Q: What does PBEsol give for MgCd3Ge2O8 (space group R-3m, No. 166)?
A: The elastic Debye temperature is 435.7 K.

Task: estimate the PBEsol result for CsNaSe (space group P-6m2, No. 187).
Answer: elastic Debye temperature 158.8 K

Task: estimate the PBEsol result for GaSnO3 (space group P-31m, No. 162).
Answer: elastic Debye temperature 390.9 K

Q: What does EAM (force field) give for Zr2Pt (space group Immm, No. 71)?
A: The elastic Debye temperature is 201.3 K.

Task: estimate the PBEsol result for ScMo5 (space group C2/m, No. 12).
Answer: elastic Debye temperature 429.5 K

Task: estimate the PBEsol result for GeSi3 (space group Fmm2, No. 42).
Answer: elastic Debye temperature 452.7 K

Q: What does PBEsol give for MgB2O4 (space group Cccm)?
A: The elastic Debye temperature is 731.4 K.

Q: What does PBEsol give for InAl2P2Sb (space group P3m1, No. 156)?
A: The elastic Debye temperature is 291.7 K.

Task: estimate the LDA result for Ca2ZnO3 (space group P-3m1, No. 164).
Answer: elastic Debye temperature 521.4 K

Q: What does SG4 give for HfNbFe (space group Imma, No. 74)?
A: The elastic Debye temperature is 322.2 K.

Task: estimate the PBEsol result for Ca2Ti2SnO8 (space group C2/m).
Answer: elastic Debye temperature 458.4 K

Task: estimate the PBEsol result for CsRbCa2P2 (space group P4mm, No. 99).
Answer: elastic Debye temperature 205.5 K

Q: What does PET-MAD-S 1.6 (machine-learned potential) give for In5Cl2Br3 (space group C2/m, No. 12)?
A: The elastic Debye temperature is 108.5 K.

Q: What does GFN1-xTB (tight binding) give for ZrSi3C4 (space group Amm2, No. 38)?
A: The elastic Debye temperature is 621.4 K.

Task: estimate the PBEsol result for NbCu (space group P4/mmm, No. 123).
Answer: elastic Debye temperature 356.1 K

Task: estimate the PBEsol result for AuAg (space group Pmmn).
Answer: elastic Debye temperature 197.5 K

Q: What does r2SCAN give for BaCdTe2 (space group I-4m2)?
A: The elastic Debye temperature is 164.3 K.

Task: estimate the Hartree-Fock+SOC result for BaCa2O3 (space group Immm, No. 71).
Answer: elastic Debye temperature 461.1 K

Q: What does PBEsol give for Sr2HfTe4 (space group Pbam, No. 55)?
A: The elastic Debye temperature is 179.5 K.

Q: What does PBEsol give for PbCd3S4 (space group I-42m, No. 121)?
A: The elastic Debye temperature is 131.5 K.

Q: What does PBEsol give for Sc3TaN4 (space group Cmmm)?
A: The elastic Debye temperature is 759.5 K.

Task: estimate the SevenNet-l3i5 (machine-learned potential) result for Cs2ZnCl2F3 (space group Cmmm).
Answer: elastic Debye temperature 178.2 K

Q: What does PBEsol give for SrPbHf2O6 (space group Imm2, No. 44)?
A: The elastic Debye temperature is 416.2 K and the hole mass (harmonic mean over directions) is 1.775 m_e.

Task: estimate the PBEsol result for Ca2PdCuAl4 (space group Amm2, No. 38).
Answer: elastic Debye temperature 403.9 K